DFT results

Crystal	Space group	System	Theory	Energy relative to the unstrained cell [meV/atom]	Mean in-plane stress, positive in tension [GPa]
ordered PbS0.75Se0.25	Cmmm	(001) biaxial strain, ε = +1.5%	DFT-LDA	3.807	1.600
ordered Si0.5Ge0.5	P-6m2	(10-10) biaxial strain, ε = -0.5%	GFN1-xTB (tight binding)	0.560	-0.771